Simulation summary

When gaseous Ru(CO)3(tBu-dad) (name: tricarbonyl(1,4-di-tert-butyl-1,4-diazabutadiene)ruthenium) is calculated with ωB97M-V without VV10//ωB97X-D3(BJ), the net dipole moment is 3.65 D.
When Ti(CH$_3$CH(CH$_3$)O)4/Al(C$_2$H$_5$)$_3$ thermal ALD of Al$_3$Ti on Al-terminated Al$_3$Ti(110) (doses: 10 Pa for 2 s then 100 Pa for 10 s, with 5 s purges) is calculated with a mean-field microkinetic model on RPBE//rev-vdW-DF2 (worse than guessing on published processes) (remark: this model missed its lab check; the model has no sink for the precursor's carbon, so any that stays limits growth; saturation is unsure, as dense layers rebuild the surface; the cycles deposit an excess of the co-reactant's metal; the co-reactant alone keeps depositing its own metal), the net growth per cycle (GPC) of Al at 400 °C is 2.9 atoms/nm² and the net growth per cycle (GPC) of Ti at 400 °C is 0.00 atoms/nm².
When SiF$_2$I$_2$_ads → SiF$_2$I_ads + I_ads on silicon-terminated CoSi$_2$(111) is calculated with r²SCAN+rVV10//rev-vdW-DF2 (remark: the same calculation in rev-vdW-DF2 missed its lab check), the activation energy (E$_a$) relative to the adsorbed reactant state is 0.34 eV and the apparent activation energy relative to the gas-phase reactant is -0.16 eV.
When the gas-phase reaction SnCl3(hfac) → SnCl3 + hfac (hfac: hexafluoroacetylacetonato) is calculated with CCSD(T)//PBE0-D3(BJ) (remark: not checked against measurements), the BDE at 298 K is 298.4 kJ mol⁻¹.
When loss of Cl⁺ from gas-phase YCl$_3$(OH$_2$)⁺ leaving neutral YCl$_2$(OH$_2$) is calculated with ωB97M-V//ωB97X-D3(BJ) (remark: not checked against measurements), the dissociation energy D_0 is 8.60 eV.
We ran HSE06 on a missing N atom in sinoite (Si$_2$N$_2$O) (charge 0, spin 1/2, about C1 symmetry, nucleus: O with 2 Si at 1.62 to 1.63 Å, 1.62 Å from the atom with the most spin) (remark: a lower, rearranged state exists; the state is in doubt) and found that its atomic p spin population ρ$_p$ (PAW sphere) is 0.045 electrons.
When the fragmentation of an isolated GaCl(PH$_3$) molecule into GaCl⁻ and PH$_3$ upon electron attachment is calculated with r²SCAN-D4//ωB97X-D3(BJ) (remark: not checked against measurements), the thermochemical onset at 0 K is -0.16 eV.
We ran HSE06 on a Pt substitutional in diamond cubic Si (charge +1, spin 1/2, about C3v symmetry, nucleus: Pt with 4 Si at 2.36 to 2.37 Å, part of the defect, 2.37 Å from the atom with the most spin) (remark: transition-metal guests' couplings missed their lab check; much of the isotropic part may be the PAW potential's error; the orbital term is left out, and may be large) and found that its isotropic ¹⁹⁵Pt hyperfine coupling constant A$_{iso}$ is -266 MHz.
When Li3Pb (Fm-3m) (r2SCAN structure) is calculated with PBEsol, the ρλ at constant λ is 12.8 ×10⁻¹⁶ Ω m².
We ran r²SCAN on HSE06 geometries on S substituting for O in c-In$_2$O$_3$ (charge +1, spin 1/2, about C1 symmetry, nucleus: In with 6 O at 2.11 to 2.33 Å, 4.58 Å from the atom with the most spin) (remark: this charge is never the stable one) and found that its NQCC of ¹¹⁵In is 123 MHz and its integrated spin magnetization in the atom's Voronoi volume is 0.004 electrons.
When an O atom (bonded to 2 In and 1 Zn; to 2 In and 2 Zn without the defect; 2.37 Å from the defect) at an O vacancy (charge 0; the missing O was bonded to 1 In, 1 Ga and 2 Zn; nearest metals Zn at 1.7 Å, In at 1.7 Å, Ga at 2.0 Å, Zn at 2.4 Å and Zn at 3.5 Å) in non-crystalline In–Ga–Zn oxide with [In]:[Ga]:[Zn] = 2:1:3 is calculated with r2SCAN (remark: such values missed their lab check; a learned potential made the glass; it may ionize in a larger cell; includes a lasting rearrangement of the glass), the C_Q (e²qQ/h) of ¹⁷O is 2.34 MHz and the asymmetry parameter η of the electric field gradient tensor is 0.40.
We ran a mean-field microkinetic model on rev-vdW-DF2 (worse than guessing on published processes) on thermal ALD of Mo on Mo(321) from Mo((CH3)3CN)2(N(CH3)2)2, then NH3 (doses: 10 Pa for 2 s then 100 Pa for 10 s, with 5 s purges) (remark: this model missed its lab check; every site acts as a step edge in the model; the model has no sink for the precursor's carbon, so any that stays limits growth; saturation is unsure, as dense layers rebuild the surface; no growth of Mo, with solid MoC favoured; that may be false, as this functional puts deposition too far uphill) and found that its net growth per cycle (GPC) of Mo at 300 °C is 0.00 atoms/nm² and its net growth per cycle (GPC) of Mo at 400 °C is 0.00 atoms/nm².
When gaseous HfCl⁺ (singlet, cation of: hafnium monochloride) is calculated with r²SCAN-D4//ωB97X-D3(BJ), the singlet–triplet splitting ΔE$_{ST}$ (triplet minus singlet, no ZPE) is 0.09 eV.
When Si–O bond cleavage in Si(OH)$_3$-OHf(OH)$_3$ (hafnium silicate cluster model) by OH⁻ in aqueous solution (1 M etchant, 3 more waters treated explicitly, associative channel) is calculated with r²SCAN-D4/SMD//B3LYP-D4 (remark: this method missed its lab check; in ωB97M-V/SMD it lies below a neighboring minimum, so is no barrier from that side; includes the metal's uptake of water; the metal may hold too few waters; forms with a further bridge, which can be much lower, were left out), the G$_{rel}$ of the 2nd TS (H transfer, 25 °C, reference: reactants at infinite separation) is -21.7 kJ mol⁻¹.
We ran ωB97M-V//ωB97X-D3(BJ) on the formation of the PI⁺/O⁻ ion pair in electron collisions with free POI molecules (remark: not checked against measurements) and found that its thermochemical onset at 0 K is 13.46 eV.
When the gas-phase reaction Al(CH3CH(CH2)CH3)2(CH3) → AlH(CH3CH(CH2)CH3)(CH3) + CH3C(CH2)CH3 is calculated with ωB97M-V//PBE0-D3(BJ) (remark: this method missed its lab check), the reaction enthalpy at 298 K is 105.4 kJ mol⁻¹.
When the reaction Ni(EtCp)* + H* → Ni* + EtCpH* on Al/Ni-terminated NiAl(110) (EtCpH: 1-ethylcyclopentadiene) is calculated with harmonic transition-state theory on optB88-vdW//rev-vdW-DF2 (remark: the same calculation in rev-vdW-DF2 missed its lab check on barriers; only an estimate, as no saddle converged), the log10 of the forward rate constant in s⁻¹ at 200 °C, per site at unit coverages is -9.9, the log10 of the forward rate constant in s⁻¹ at 300 °C, per site at unit coverages is -6.0, the log10 of the forward rate constant in s⁻¹ at 400 °C, per site at unit coverages is -3.3 and the log10 of the reverse rate constant in s⁻¹ at 300 °C, per site at unit coverages is 8.6.
When the initially bare amorphous InGaZnO$_4$ surface at an adsorbed HBr coverage of 0.9 nm⁻² (1.16 nm² slab cell) is calculated with r²SCAN+rVV10 (remark: from a provisional projection; one patch of a glass that a learned potential made), the average ICOHP of the H-O bonds for added H coordinated to 1 O is -9.12 eV and the ⟨ICOBI⟩(H–O), added H, CN_O = 1 is 0.75.
We ran r²SCAN + transition-state theory with a kT/h prefactor on an O dangling bond (backed by one Si) near the interface of SiO2 on Si0.75Ge0.25(001) strained to Si (5.3 Å into the amorphous SiO2 from interface 1, total charge 0, reaction: O-H → bare O + H on a nearby anion) (remark: one path at one site in one model; not checked against measurements) and found that its base-10 logarithm of the zero-point-corrected forward rate in s⁻¹ at 125 °C is -22.5, its base-10 logarithm of the zero-point-corrected forward rate in s⁻¹ at 400 °C is -7.8, its log10 of the backward rate constant in s⁻¹, including ZPE correction, at 125 °C is 8.4 and its log10 of the backward rate constant in s⁻¹, including ZPE correction, at 400 °C is 10.5.
When electron-impact ion-pair formation from gas-phase Co(C$_2$H$_4$)$_2$ producing Co(C$_2$H$_4$)⁻ and C$_2$H$_4$⁺ is calculated with B2GP-PLYP-D3(BJ)//ωB97X-D3(BJ) (remark: not checked against measurements; a ground state's spin is unsure), the thermochemical onset at 0 K is 11.40 eV.
We ran RPBE//rev-vdW-DF2 on AlF$_2$I* → AlFI* + F* on Al/Co-terminated CoAl(110) (remark: a pose with a barely broken bond is lower) and found that its activation energy (E$_a$) relative to the adsorbed reactant state is 0.65 eV.
We ran RPBE on rescaled r²SCAN geometries on one additional O atom incorporated in an amorphous Ta$_{36}$Si$_{14}$N$_{50}$ matrix (mean over sampled cells, zero-point vibrations neglected) (remark: not checked against measurements; one hop may have a higher saddle; the chain of hops may not join up in DFT; the glass itself settled at a site, which makes this unsure; a cell of the glass isn't fully settled; leaves out a cell with no converged saddle; for H in metallic glasses such barriers are mostly above the measured ones; a learned potential made the glass) and found that its diffusion barrier is 2.45 eV.
When the Si self-interstitial in HfSi$_2$ (Cmcm) is calculated with r²SCAN + transition-state theory with r²SCAN vibrations (remark: this method missed its lab check on diffusion in compounds), the log₁₀ of the defect's own diffusivity parallel to b (cm²/s, not multiplied by defect concentration) at 300 °C is -12.4.
We ran BEEF-vdW on rev-vdW-DF2 geometries on an ordered monolayer of the silanetriol C11H26O4Si (O-H* + R-Si(OH)3 → O-Si(OH)2R* + H2O, R = 11-hydroxyundecyl) on OH-covered (0001) face of α-Al$_2$O$_3$ bearing 15.3 bridging OH groups per square nanometre (coverage 3.41 molecules nm⁻², 2 per surface cell) (remark: this kind of calculation missed its lab check; such changes were mostly too negative; the silanes aren't cross-linked) and found that its work function change upon coating (vacuum level shift, no band bending) is 1.80 eV.